Formula, Space group, System, Functional, Remark, Result
Sc2Zr3Zn2, "R3m, rhombohedral", "Au replacing Zn (next to 4 Sc, 3 Zn and 4 Zr), on 1 of 8 sublattice sites", r²SCAN+D3(BJ)-ATM, "doubtful: the average over energy may be far from the value at the Fermi level itself, and can even change the other way", average DOS within approximately ±0.4 eV of the Fermi level 0.660 states/eV per atom
fluorite-type PtSn2, Fm-3m, "Lu substituting for Pt, 1 in 8", HSE, -, average DOS within approximately ±0.4 eV of the Fermi level 0.322 states/eV per atom
BaTiO3 (barium titanate), "C2/c, monoclinic", "(001) facet, film 11.9 angstroms in thickness", TM, -, VBM depth below vacuum 5.51 eV
ordered Ta0.125Nb0.875P, "Cmm2, orthorhombic", "neutral Ta antisite on the Nb site (site 3 of 4), vs. pure elements, 32 atoms/cell", HSE, doubtful: it includes the strain energy of another functional's geometry, defect formation energy 0.15 eV
Cs2Pd2CoS4, "Fmmm, orthorhombic", -, LDA+U, -, maximum atom-resolved spin moment 1.044 Bohr magnetons
Pd5Au4Bi, "P4/mmm, tetragonal", "(110) facet, film 7.1 angstroms in thickness", GGA-PBEsol, -, average DOS within approximately ±0.2 eV of the Fermi level 0.648 states/eV per atom
SrIr4Ga2Ge4, "I-42m, tetragonal", -, SevenNet-0 (machine-learned potential), -, volume per atom 18.8 Å3/atom
MoRuNi, -, "(010) film, film thickness ~8 Å, plane indexed on the ordered lattice, Cu replacing the outermost Ni atoms", DFT-LDA, -, electron work function 4.88 eV
BeZn2Te3, "Imm2, orthorhombic", "(100) facet, film 10.4 angstroms in thickness", DFT-LDA, -, CBM depth below vacuum 3.62 eV
Cs2VF4, "I4/mmm, tetragonal", "(100) facet, film 10.6 angstroms in thickness", HSE03, not the ground state, net magnetic moment μ 0.43 μ_B/atom
YAu2, "I4/mmm, tetragonal", "In replacing Au, on 1 of 18 sublattice sites", r²SCAN, -, average DOS within approximately ±0.4 eV of the Fermi level 0.341 states/eV per atom
La5Ag2Sn, "I4/mcm, tetragonal", -, mBEEF, -, average DOS within approximately ±0.4 eV of the Fermi level 1.199 states/eV per atom